At the r2SCAN+rVV10 level, the reaction O-H* + Ru(chd)(CO)3 → O-Ru(CO)3(chd·H)* (Ru(chd)(CO)3 = tricarbonyl(1,3-cyclohexadiene)ruthenium) on amorphous MoO3 with 4.1 OH per nm² (a model of molybdenum's native oxide) (1.46 nm² cell) (remark: one patch of a glass that a learned potential made) shows a length of the H-C bond created by the reaction, measured in the product of 1.09 Å and a length of the Ru-O bond created by the reaction, measured in the product of 2.11 Å.
According to DD-PBE0 on r2SCAN+rVV10 geometries, a SrTiO3–LaAlO3 perovskite superlattice with (111) orientation (1 and 1 cation planes in turn, stress-free, space group I-4) (remark: not checked against measurements; its symmetry isn't settled) has a theoretical band gap of 4.83 eV.
At the ωB97M-V//r2SCAN+rVV10 level, the reaction SiPh(OMe)3 → SiPh(OMe)2* + OMe* (SiPh(OMe)3 = trimethoxy(phenyl)silane) on OH-terminated amorphous HfO2 (6.7 OH nm⁻²) (1.19 nm² cell) (remark: not checked against measurements; one patch of a glass that a learned potential made; other bonds change too) shows a reaction energy from the separated reactants to the adsorbed products of -1.66 eV.
At the HSE06-D3(BJ)//r2SCAN+rVV10 level, the reaction O-H* + Ru(dmpd)2 → O-Ru(dmpd)* + Hdmpd (Ru(dmpd)2 = bis(2,4-dimethylpentadienyl)ruthenium) at a full inhibitor layer of acetic acid (bound by AcOH + OH* → C2H3O2* + H2O; 0.7 per nm²) on methylated amorphous SiO2 with 2.8 Si-CH3/nm² and 1.4 OH/nm² (model of SiOCH) (1.45 nm² cell) (remark: not checked against measurements; a higher saddle may lie on the way; from a constrained structure, not a true saddle; one patch of a glass that a learned potential made; the slab may have a lower form; the true top may be higher) shows a saddle-point energy relative to the isolated reactants of 2.00 eV, a barrier height measured from the adsorbed state of 2.72 eV and a ΔE_TS, inhibited minus uninhibited surface, each at its best site of 1.64 eV.
According to ωB97X-D3(BJ), gaseous SnH3(CF3)⁻ (doublet, anion of: trihydrido(trifluoromethyl)tin) has a min. Sn-H distance (centre to ligand) of 1.746 Å, a longest Sn(center)–H(ligand) distance of 1.849 Å, a r(Sn-C) of 2.420 Å, a smallest carbon–tin–hydrogen angle of 91 degrees, a largest C–Sn–H bond angle of 167 degrees and a smallest hydrogen–tin–hydrogen angle of 97 degrees.
At the ωB97M-V//ωB97X-D3(BJ) level, gaseous InMe2(SiH3) (name: dimethyl(silyl)indium) shows a contribution of indium 5p atomic orbitals to the molecular orbital holding the excess electron in the relaxed anion of 55 %, a contribution of indium 5s atomic orbitals to the molecular orbital holding the excess electron in the relaxed anion of 17 %, a contribution of hydrogen 1s atomic orbitals to the molecular orbital holding the excess electron in the relaxed anion of 8 %, a contribution of carbon 2p atomic orbitals to the molecular orbital holding the excess electron in the relaxed anion of 5 %, a weight of the relaxed anion's excess-electron orbital outside the span of the occupied free-atom shells of 9 % and an rms radius of the added electron's orbital at the anion equilibrium geometry of 2.3 Å.
According to RPBE//PBE0-D3(BJ), the gas-phase reaction Al(CH3CH(CH2)CH3)F2 → AlHF2 + CH3C(CH2)CH3 (remark: not checked against measurements) has a reaction enthalpy Δ_rH at T = 298 K of 78.1 kJ/mol.
At the harmonic transition-state theory on optB88-vdW//rev-vdW-DF2 level, *Al(C2H5)2Br → *Al(C2H5)2 + *Br on Al3Ta(110) (Al-terminated) (remark: the same calculation in rev-vdW-DF2 missed its lab check on barriers) shows a log₁₀ of the forward rate constant k_f (s⁻¹) at 200 °C of 8.4, a log₁₀ of the forward rate constant k_f (s⁻¹) at 300 °C of 9.1, a log₁₀ of the forward rate constant k_f (s⁻¹) at 400 °C of 9.6, a common logarithm of the rate constant of the back reaction in s⁻¹ per site, at 300 °C and unit coverages of 11.2 and a log10 of the reactive uptake coefficient per gas-surface collision at T = 300 °C of 0.0.
At the LAK on r2SCAN geometries level, a Zn atom (neighbours O at 1.90, 1.92 and 2.11 Å; nearest metal Zn at 2.74 Å; 1.64 Å from the defect) with the most spin in its sphere at an O vacancy (charge +1; the missing O was bonded to 1 Ga and 3 Zn; nearest metals Zn at 1.6 Å, Zn at 1.9 Å, Zn at 2.2 Å, Ga at 3.2 Å and Zn at 3.2 Å) in amorphous ternary oxide containing gallium and zinc in a mole ratio of 1 to 2 (remark: not checked against measurements; a learned potential made the glass; the isotropic part lacks core polarization; this form is never the stable one in HSE06) shows a zinc-67 isotropic hyperfine constant of 236 MHz, a principal ⁶⁷Zn hyperfine coupling constant of smallest magnitude of 224 MHz, an intermediate-magnitude principal value of the ⁶⁷Zn hyperfine tensor of 229 MHz and a largest-magnitude principal component of the zinc-67 hyperfine interaction of 256 MHz.
At the a mean-field microkinetic model on optB88-vdW//rev-vdW-DF2 (worse than guessing on published processes) level, thermal ALD of NbSi2 on Si-terminated NbSi2(10-12) using NbI5 and then SiH3Cl (doses: 10 Pa for 2 s then 100 Pa for 10 s, with 5 s purges) (remark: this model missed its lab check; saturation is unsure, as dense layers rebuild the surface; a dose's limit may be the assumed depth at some temperatures; near this end, the outcome rests on a by-product's vapour pressure, which is very unsure) shows a maximum ALD window temperature in a 50–400 °C scan of 175 °C.
According to rev-vdW-DF2, the dissociation of SiI2OCH(CH2N(CH3)2)(CH3)* into SiIOCH(CH2N(CH3)2)(CH3)* and I* on Si-terminated NiSi2(111) (remark: this method missed its lab check) has an activation energy from the adsorbed reactant of 0.57 eV.
At the DFT (r2SCAN) level, a Ga atom (bonded to 4 O; to 5 O without the defect; 2.13 Å from the defect) at an O vacancy (charge 0; the missing O was bonded to 2 In and 2 Ga; nearest metals In at 2.1 Å, In at 2.1 Å, Ga at 2.1 Å, Ga at 2.4 Å and In at 3.5 Å) in amorphous In-Ga-Zn-O (In:Ga:Zn = 3:2:1) (remark: not checked against measurements; a learned potential made the glass; with the core hole its sign may differ) shows an initial-state Ga 1s core-level shift (CLS) from the mean Ga binding energy in the defect-free film of 0.02 eV and an initial-state gallium 1s core-electron binding energy minus that of the same atom without the defect of 0.11 eV.
According to DFT (r2SCAN), regular O atom near the a-HfO2/a-InGaZn4O7 interface (3.1 Å into the amorphous HfO2 from interface 2, total charge +1, reaction: O-H → H on another O, sought towards the channel's middle) (remark: one path at one site in one model; the products have a lower arrangement; only H's modes are counted, with one too many at the saddle; not checked against measurements) has a zero-point energy of the transition state minus that of the reactant state, with hydrogen of -0.080 eV, a ΔE_ZPE‡ (forward, D) of -0.057 eV, a zero-point correction to the reverse barrier with hydrogen of -0.106 eV, a ΔZPE‡_rev (D) of -0.075 eV, a zero-point energy contribution to ΔE of reaction, with hydrogen of 0.026 eV and a ΔZPE of reaction for D of 0.018 eV.
According to scalar-relativistic LDA, a pair of neutral La and Lu atoms in vacuum (lowest electronic state found, classical scattering by the repulsive part of the potential, by centre-of-mass energy) (remark: not checked against measurements) has a σ_MT(E = 100 eV) of 5.50 Å², a σ_MT(E = 300 eV) of 3.60 Å², a σ_MT(E = 1000 eV) of 2.08 Å² and a σ_MT(E = 3000 eV) of 1.18 Å².
According to DFT (r2SCAN), an In atom (neighbours O at 2.09, 2.13, 2.16, 2.17 and 2.29 Å; nearest metal Zn at 3.00 Å; 2.59 Å from the defect) at an O vacancy (charge +1; the missing O was bonded to 1 In and 3 Zn; nearest metals Zn at 1.8 Å, Zn at 2.0 Å, Zn at 2.4 Å, In at 2.6 Å and Zn at 3.1 Å) in amorphous In-Zn oxide (In:Zn = 1:3) (remark: a learned potential made the glass; it may ionize in a larger cell; this form is never the stable one in HSE06) has a s contribution to the local spin moment in the PAW sphere of 0.003 electrons, an α minus β p-electron population in the atom's PAW sphere of 0.000 electrons and a net spin of d character in the atom's projector augmented-wave sphere of 0.002 electrons.
According to ωB97M-V/SMD//B3LYP-D4, the first transition state in the aqueous cleavage of the Hf-O bond of Hf(OH)3-OTi(OH)3 (a cluster model of doped or mixed HfO2) by H3PO4 (3 further explicit waters, etchant at 1 mol/L, a path on which the metal first binds the new group; at this point: Hf-O forms) has a Hf-O Wiberg bond order (bond to the leaving group) of 0.74, an intrinsic atomic orbital partial charge on the central hafnium atom of 1.81 e, an IAO atomic charge on the departing O atom of -0.77 e and a Wiberg index for the partially formed Hf-O bond of 0.05.
At the PBEsol on r2SCAN+rVV10 geometries level, an La_Hf–V_O pair at the 180° domain wall lying in the (100) plane of the polar o-phase (Pca2₁) of HfO2 (with the tetragonal pattern kept and the polar layers in register, charge +1, defect at (0.5, 0, 0.5) and (0.25, -0.25, 0.25) of the non-polar parent's cell, 3-fold O site, one defect per 51 Å² of wall, wall moving with oxygen staying in its cation tetrahedron) (remark: not checked against measurements; the defect changes its form as the wall passes; a layer can be half reversed, so the wall's places are only nominal; the wall slides freely from some places; the fixed cell favours places midway through a step; depends on the cell's width; uncorrected for its images' field, which can attract the wall) shows a migration barrier for the domain-wall step through the defect, easier direction of 0.200 eV, a harder-direction activation barrier for a domain-wall step across the defect of 0.485 eV, an overall energy barrier for the domain wall to pass the defect, easier direction of 0.671 eV and an overall activation energy for the domain wall to cross the defect, harder direction of 1.427 eV.
According to ωB97M-V/SMD//B3LYP-D4 with 12 explicit outer waters plus a DLPNO-CCSD(T) correction found without them, the acid dissociation [Ge(C2O4)(OH)2(H2O)2] ⇌ [Ge(C2O4)(OH)3(H2O)]⁻ + H⁺ in water (ligand, in any protonation state: oxalate) (remark: the same calculation in ωB97M-V/SMD missed its lab check; the method's mean absolute error on like measurements is 1.9 log units) has an acid ionization constant (pK_a) at 25 °C of 2.0.
At the DD-RSH-CAM level, the point defect Re_In in ZB InAs (remark: spin-orbit coupling matters here, and is left out; less sure for a partly filled d or f shell; this method missed its lab check) shows a (0/+) thermodynamic transition level above the valence band edge of 0.39 eV and a (0/+) thermodynamic transition level below the conduction band edge of 0.15 eV.
According to ωB97M-V/SMD//B3LYP-D4, the aqueous cleavage of the Ge-Si bond of GeH(SiH3)(OH)-SiH3 (a cluster model of SiGe) by HF (3 further explicit waters, etchant at 1 mol/L, associative path) (remark: this method missed its lab check; ωB97M-V's barriers for Ge and SiGe are far above those from measured etch rates) has a gas-phase electronic contribution to ΔG‡ at 25 °C of 141.0 kJ/mol, a ΔΔG‡_solv (continuum model, 25 °C) of -22.7 kJ/mol, a contribution of the zero-point energy change to the free energy of activation at 25 °C of -10.5 kJ/mol, a thermal enthalpy term ΔH‡_therm of the Gibbs energy of activation at 25 °C of 0.8 kJ/mol and a ΔG‡ − ΔH‡ at 25 °C (entropic term, −TΔS‡) of 47.9 kJ/mol.
According to RPBE//rev-vdW-DF2, the reaction Ru(CH2CHCH2)2(cod)(g) + 28 N2O(g) → Ru(s) + 14 CO2(g) + 11 H2(g) + 28 N2(g) (cod: 1,5-cyclooctadiene) (remark: this method missed its lab check, putting depositions too far uphill) has a reaction energy without zero-point or thermal corrections of -66.01 eV, a Δ_rG at 200 °C, p_i = 1 bar for every gas of -85.49 eV, a Δ_rG at 300 °C, p_i = 1 bar for every gas of -88.87 eV and a Δ_rG at 400 °C, p_i = 1 bar for every gas of -92.33 eV.
According to vdW-DF2, AlCl3/(2×1)-O/Mo(110) with half a monolayer of threefold-site O (coverage 0.89 per nm², intact) (remark: not checked against measurements; counts from the monomer, though the vapour can be largely dimers; at best metastable, as a reacted form is lower in r2SCAN+rVV10) has an E_slab+ads − E_slab − E_ads,free of -1.67 eV.
At the r2SCAN (VASP) level, P_N at the (111) intrinsic stacking fault in AlN [#216] (charge 0) (remark: not checked against measurements) shows a segregation energy at the site closest to the fault plane (negative = bound) of 0.238 eV, a ΔE_seg (most favorable site near the fault, negative = segregation favored) of -0.039 eV and a change in the fault energy per 1% of sites (of the N sites, estimated for a dilute random solution) of 2.7 mJ/m².
According to PBE0-D3(BJ)//ωB97X-D3(BJ), the gas-phase ion-pair formation e⁻ + Mo(PhEt)(CO) → Mo(CO)⁻ + PhEt⁺ + e⁻ (PhEt: ethylbenzene) (remark: not checked against measurements; the double hybrid and the other functionals disagree; a ground state's spin is unsure) has a thermochemical threshold E_th(0 K) of 10.40 eV.